Simulation summary

pseudomorphic Nb/Mg(0001) by rev-vdW-DF2 (remark: the same calculation in r2SCAN+rVV10 missed its lab check on wetting; the program warned about an electronic state) → binding energy per atom of the first monolayer against free atoms (positive if bound) 5.50 eV
a-InGaZnO4, O atom (bonded to 2 In and 2 Ga; 3.97 Å from the defect) at an O vacancy holding one H (charge -1; as H on metal; the missing O was bonded to 3 In and 1 Zn; nearest metals Zn at 1.6 Å, In at 1.9 Å, In at 2.4 Å, In at 2.4 Å and Ga at 3.5 Å) by r2SCAN (remark: such values missed their lab check; a learned potential made the glass; metals trap two of the electrons, and in HSE06 such forms are almost never as stable as charge +1) → quadrupole coupling C_Q of ¹⁷O -1.57 MHz, field-gradient asymmetry η 0.65
freestanding (001)-oriented monoclinic HfO2 (P21/c) thin film with a thickness of 6 cation layers, 2×1 cell, bare, doped with 2 N for O and 1 O vacancy per 53 Å² cell, dopants in the outermost cation layer by r2SCAN on r2SCAN+rVV10 geometries (remark: the same calculation in r2SCAN+rVV10 missed its lab check) → segregation energy from the film's middle (negative if favorable) -0.668 eV per N
4H-carborundum, substitutional Ge impurity at the Si site, 4H phase, neutral defects on hexagonal Si sites, average over crystal directions by r2SCAN + T-matrix and Boltzmann transport (remark: this method missed its lab check) → threshold defect concentration (lowering the lattice thermal conductivity at 300 K by 10%) 5.6e+18 cm⁻³, threshold defect concentration (lowering the lattice thermal conductivity at 300 K by 50%) 1.1e+20 cm⁻³
O atom loss from gas-phase SOF4⁻ to give SF4⁻ by ωB97M-V//ωB97X-D3(BJ) (remark: not checked against measurements) → dissociation energy at 0 K 4.50 eV
third transition state in the aqueous oxidation of the Si-Si bond of Si(OH)3-SiH3 (a cluster model of silicon) by H2O2 with HCl, 3 further explicit waters, etchant at 1 mol/L, its parts already together, multistep oxidation; at this point: Si-O forms, Si-Si breaks, O-O breaks and H transfer by ωB97M-V/SMD//B3LYP-D4 → Si-Si Wiberg bond order (bond to the leaving group) 0.66, intrinsic atomic orbital charge on the central Si 1.61 e, intrinsic atomic orbital charge on the leaving Si 0.30 e
tetragonal strontium titanium oxide [I4/mcm], Ti monovacancy, charge -3, spin 1/2, about C1 symmetry, nucleus: Ti with 6 O at 1.86 to 2.06 Å, 1.94 Å from the atom with the most spin by PBEsol on HSE06 geometries (remark: this charge is never the stable one; some of the distortion may be the host's own) → isotropic ⁴⁷Ti hyperfine coupling a 3.39 MHz, axial ⁴⁷Ti hyperfine coupling b (A∥ = a + 2b) -0.64 MHz, quadrupole coupling eQVzz/h of ⁴⁷Ti 27.1 MHz, net spin on the atom (in its Voronoi cell) -0.025 electrons
orthorhombic YF3 [Pnma], Ge on Y's site by r2SCAN with HSE06 band edges (remark: the host's gap may be too narrow; this method missed its lab check) → transition level above valence band (+1/-1) 4.36 eV, transition level below conduction band (+1/-1) 5.89 eV, transition level above valence band (-1/-2) 8.62 eV, transition level below conduction band (-1/-2) 1.63 eV
Al2SiO5 (amorphous), one Ar atom by PBE0-D3(BJ) on r2SCAN+rVV10 geometries (remark: not checked against measurements; a learned potential made the glass; in some cells counted from a lower form of the glass) → barrier to diffusion (highest point of the easiest path through the glass, relative to the lowest site, median over 5 cells) 3.06 eV
hexagonal AlN (layered, basal planes fixed flat) with site occupancies of 4.17% Be (cation) and 4.17% O (anion), σ = 0, single SQS configuration, Al46Be2N46O2 by r2SCAN (remark: not checked against measurements) → lattice constant a 3.285 Å, lattice constant c 4.129 Å
bare (001) face of TiSi2 in the C54 structure (Strukturbericht notation), HfCl4 adsorbed on a full inhibitor layer of ethanol (bound by EtOH → C2H5O* + H*; 5.1 per nm²), in-plane cell area 1.57 nm² by optB88-vdW//r2SCAN+rVV10 (remark: not checked against measurements; the slab has a lower form) → molecular adsorption energy (negative if bound) -0.47 eV
reaction Ta((CH3)3CN)* → Ta(CH3C(CH2)(CH3)N)* + H* on Al-terminated Al3Ta(110) by r2SCAN+rVV10//rev-vdW-DF2 (remark: this method puts whole depositions too far uphill) → reaction energy (each species adsorbed separately) 0.68 eV
regular Al-O bond near the interface of Al2O3 on Ga-terminated GaAs(001), 1.2 Å into the amorphous Al2O3 from interface 1, the upper cation-terminated (001) face of GaAs against Al2O3, total charge 0, reaction: Al-O + HF → Al-F + H-O by HSE06 (remark: one path at one site in one model; the bonds that change differ from those named; may include a change elsewhere in the stack; not checked against measurements) → reverse barrier 1.57 eV
the gas-phase dissociative electron attachment e⁻ + InMe(Me-amd) → In(Me-amd) + CH3⁻, Me-amd: N,N'-dimethylacetamidinato by PBE0-D3(BJ)//ωB97X-D3(BJ) (remark: not checked against measurements) → thermochemical threshold energy at 0 K 0.99 eV
low-cristobalite SiO2 (101) facet carrying trimethylsilyloxy groups at 2.4/nm² and OH at 2.4/nm², Cl atom (bonded to Si of the surface) of reacted BCl3 (split into CH3BCl2 (with CH3 from the slab, with no bond to the surface) and Cl (on Si)), adsorbed at an areal density of 0.61/nm² by PBEsol ΔSCF on r2SCAN+rVV10 geometries (remark: its lab check passed, but had no case like this; one of several forms of this termination; other products may be lower) → core-level Cl 2p3/2 binding energy (from the vacuum level of the adsorbate-free surface, calibrated to one measured line) 204.39 eV
AlAs(110) surface without adsorbates, neutral C atom on As's site, in-plane supercell area 1.36 nm² by rev-vdW-DF2//r2SCAN+rVV10 (remark: r2SCAN+rVV10 missed its lab check; may include the trapping of the dopant's carrier) → segregation energy from the sixth atomic layer to the top atomic layer (negative if favourable) 0.32 eV, segregation energy from the sixth atomic layer to the second atomic layer (negative if favourable) -0.12 eV, segregation energy from the sixth atomic layer to the third atomic layer (negative if favourable) 0.20 eV, segregation energy from the sixth atomic layer to the fourth atomic layer (negative if favourable) -0.03 eV